Simulation summary

Ni2CuSb in Fm-3m | r2SCAN | atomic volume 13.0 A^3/atom
hafnium zirconium nitride HfZr₄N in C2/c, no. 15, (100) surface plane | the study of a molecule's splitting in DFT (r2SCAN, on a path from the gas that only a learned potential relaxed) (remark: on (100)) | energy barrier for dissociating gaseous H₂ on the surface (r²SCAN) 0 eV
Sc2Hf3N4 in P-3m1, neutral N vacancy, N-rich | r2SCAN | formation energy 3.51 eV
InTe2 in Cmcm, (011) surface | r2SCAN+rVV10 | surface energy σ 0.39 J/m²